DFT results

Crystal & Symmetry & Case & Functional & Theoretical smallest direct gap [eV] & Energy relative to the unstrained cell [meV/atom] & Mean in-plane stress, positive in tension [GPa] \\
\hline
rhombohedral Sc$_{2}$SiGeSe$_{6}$ & R3, no. 146 & -4.5% biaxial strain in the (0001) plane, other dimensions held & HSE06+D3(BJ) & 1.776 & 43.99 & -7.407 \\